First-principles data

HSE03 predicts that La₃N₃Ni₂PSb in Cmcm has a D(E) averaged from about 0.4 eV below to about 0.4 eV above EF of 0.245 states/eV per atom and a formation energy referenced to the I4/mmm phases of La₃Ni₂N₃P₂ and La₃Ni₂N₃Sb₂ of 15.90 meV per atom.
HISS gives a neutral Ta antisite on the W site in C₃NbTa₂W in R3m (supercell size: 28 atoms) a D(E) averaged from about 0.4 eV below to about 0.4 eV above EF of 0.272 states/eV per atom.
HISS predicts that a neutral vacant La site (site 1 of 3) in Ir₃La₇ in P6₃mc (supercell size: 40 atoms) has a D(E) averaged from about 0.4 eV below to about 0.4 eV above EF of 0.847 states/eV per atom.
optB88-vdW gives Sr2CoCuP2 in P-6m2 a D(E) averaged from about 0.4 eV below to about 0.4 eV above EF of 0.598 states/eV per atom, a spin polarization ratio near the Fermi energy of -33.81 % and a largest atomic spin magnetic moment of 0.867 μB.
r²SCAN gives P substituting for C (site 1 of 3) in Y4C5 in Pbam (1 in 20) (remark: doubtful: the cells may differ in a second way, such as a distortion that only some of them made, so their differences needn't come from the stated change) a D(E) averaged from about 0.4 eV below to about 0.4 eV above EF of 0.318 states/eV per atom.
r²SCAN gives CeNiAs in P-6m2 a D(E) averaged from about 0.4 eV below to about 0.4 eV above EF of 1.250 states/eV per atom, a spin polarization ratio near the Fermi energy of 73.30 % and a largest atomic spin magnetic moment of 0.881 μB.
r²SCAN predicts that HfRuSi in Pnma has a D(E) averaged from about 0.4 eV below to about 0.4 eV above EF of 0.362 states/eV per atom.
HSE06 gives ordered LaNiGe₀.₅Si₀.₅ in P4mm a D(E) averaged from about 0.4 eV below to about 0.4 eV above EF of 0.517 states/eV per atom.
r2SCAN+rVV10 gives a neutral vacant Ni site in Ni₃Ta in P6₃/mmc (supercell size: 24 atoms) a D(E) averaged from about 0.4 eV below to about 0.4 eV above EF of 0.533 states/eV per atom.
LDA predicts that P substituting for As (3-fold site) in As3Se2 in R-3m (1 in 21) has a D(E) averaged from about 0.4 eV below to about 0.4 eV above EF of 0.417 states/eV per atom.
r²SCAN gives neutral B at an interstitial site in Al₆CuPt₃ in P3m1 (supercell size: 40 atoms) a D(E) averaged from about 0.4 eV below to about 0.4 eV above EF of 0.174 states/eV per atom.
r²SCAN predicts that Cu₂Se₄Si in I4̄2m has a D(E) averaged from about 0.4 eV below to about 0.4 eV above EF of 0.687 states/eV per atom.
HSE06 predicts that a neutral V vacancy in ZrTi2VN4 in F222 (32-atom cell) has a D(E) averaged from about 0.4 eV below to about 0.4 eV above EF of 0.211 states/eV per atom, a spin polarization ratio near the Fermi energy of -20.84 %, a M_tot per cell of 1.592 μB and a largest atomic spin magnetic moment of 1.948 μB.
vdW-DF3-opt2 predicts that Hf3IrAl3Si2 in P31m has a D(E) averaged from about 0.4 eV below to about 0.4 eV above EF of 0.577 states/eV per atom.
r²SCAN gives ordered Ta₀.₅Nb₀.₅N in P3̄m1 a D(E) averaged from about 0.4 eV below to about 0.4 eV above EF of 0.268 states/eV per atom.
HSE06 gives a neutral Ga antisite on the Ru site in Ga₂IrRuSr in I4̄m2 (supercell size: 25 atoms) a D(E) averaged from about 0.4 eV below to about 0.4 eV above EF of 0.314 states/eV per atom.
HSE06 predicts that Au₂BiIn₂Sn in R3m has a D(E) averaged from about 0.4 eV below to about 0.4 eV above EF of 0.331 states/eV per atom.
r2SCAN+SOC predicts that RuTa₆W₅ in Immm has a D(E) averaged from about 0.4 eV below to about 0.4 eV above EF of 0.527 states/eV per atom.
LDA (VWN) predicts that Ru2Al3 in I4/mmm has a D(E) averaged from about 0.4 eV below to about 0.4 eV above EF of 0.351 states/eV per atom.
PBEsol predicts that a Sn dopant on an In site (9-fold site) in In₃LaPt in I4mm (1-in-15 replacement) has a D(E) averaged from about 0.4 eV below to about 0.4 eV above EF of 0.465 states/eV per atom.
r²SCAN gives Y2Pd6Sb3 in P31m a D(E) averaged from about 0.4 eV below to about 0.4 eV above EF of 0.426 states/eV per atom.
HISS gives Pt substituting for Pd (site 2 of 5) in HfPd12In3 in P4/mmm (1 in 24) a D(E) averaged from about 0.4 eV below to about 0.4 eV above EF of 0.319 states/eV per atom.
PBEsol gives a neutral Al antisite on the Co site (13-fold site) in Al₃Co₂Cu₂ in Cm (supercell size: 35 atoms) a D(E) averaged from about 0.4 eV below to about 0.4 eV above EF of 0.530 states/eV per atom, a spin polarization ratio near the Fermi energy of -19.02 %, a M_tot per cell of 3.818 μB and a largest atomic spin magnetic moment of 0.778 μB.
r²SCAN predicts that Ca substituting for Sr in Sr2Pd3GaGe4 in C222 (1 in 6) has a D(E) averaged from about 0.4 eV below to about 0.4 eV above EF of 0.394 states/eV per atom.